Computed values

## rhombohedral CdMg3S3Se (R3m, No. 160)
WC results
remark: doubtful: it includes the strain energy of another functional's geometry
E_f: -1.17 eV per atom

## cubic palladium diselenide (Pa-3, No. 205)
PBEsol results
E_f: -0.30 eV per atom

## rhombohedral IrRh3P4S4 (R3, No. 146)
HSE06 results
E_f: -0.96 eV per atom

## tetragonal ordered Sn0.5Ge0.5Se2 (I-4, No. 82)
PBEsol results
E_f: -0.25 eV per atom

## triclinic titanium niobium silicide (TiNbSi4) (P-1, No. 2)
AM05 results
remark: doubtful: it includes the strain energy of another functional's geometry
E_f: -0.62 eV per atom

## monoclinic CaBiBO4 (C2/m, No. 12)
PBEsol+D3 results
E_f: -2.43 eV per atom

## orthorhombic V2Zn5In intermetallic (C222, No. 21)
PET-OMat-S (machine-learned potential) results
E_f: 0.16 eV per atom

## orthorhombic Ta3Ru intermetallic (Cmcm, No. 63)
PBEsol results
E_f: -0.23 eV per atom

## monoclinic cesium potassium gold phosphide (Cs3KAu2P2) (Pm, No. 6)
PBEsol results
E_f: -0.46 eV per atom

## hexagonal molybdenum ruthenium aluminum carbide (Mo6RuAlC4) (P-6m2, No. 187)
LAK results
remark: doubtful: it includes the strain energy of another functional's geometry
E_f: 0.04 eV per atom

## tetragonal ScRu2GeP (I4mm, No. 107)
TPSS results
E_f: -0.76 eV per atom

## InGaTe3 (P21/m)
HSE06+D3(BJ) results
E_f: -0.26 eV per atom

## tetragonal NbW3 intermetallic (P4/mmm, No. 123)
PET-MAD-S 1.6 (machine-learned potential) results
E_f: -0.03 eV per atom

## RbLi2TeF (P4/mmm)
PBEsol results
E_f: -1.45 eV per atom

## triclinic lanthanum lutetium sulfide (LaLu3S8) (P1, No. 1)
HSE06 results
remark: doubtful: it includes the strain energy of another functional's geometry
E_f: -1.87 eV per atom

## CsCaP (P4/nmm)
BEEF-vdW results
E_f: -0.83 eV per atom

## monoclinic rubidium thallium indium chloride (RbTlIn2Cl4) (P2/m, No. 10)
vdW-DF2 results
E_f: -1.64 eV per atom

## costibite cobalt antimony sulfide (Pmn21, No. 31)
HSE06 results
E_f: -0.37 eV per atom

## triclinic strontium aluminum gallium sulfide (Sr2Al7GaS14) (P1, No. 1)
HSE06 results
E_f: -1.38 eV per atom

## monoclinic SnGe2SeTeS (Cm, No. 8)
optB86b-vdW results
remark: doubtful: it includes the strain energy of another functional's geometry
E_f: -0.30 eV per atom

## Sr3As2 (P-3m1)
HSE06 results
remark: doubtful: it relaxed to a cell whose proportions differ from the given one's by over 8%
E_f: -1.24 eV per atom
experimental value: Sr3As2 (phase not stated): formation enthalpy = -147.3 kcal/mol (298 K)

## orthorhombic VAu intermetallic (Pmma, No. 51)
HSE06 results
E_f: 0.06 eV per atom

## Ge2Sn3S7Se3 (P3m1)
LDA results
remark: doubtful: it includes the strain energy of another functional's geometry
E_f: -0.34 eV per atom

## MnSF (P3m1)
RPA@PBEsol results
remark: not the ground state; doubtful: it includes the strain energy of another functional's geometry
E_f: -1.45 eV per atom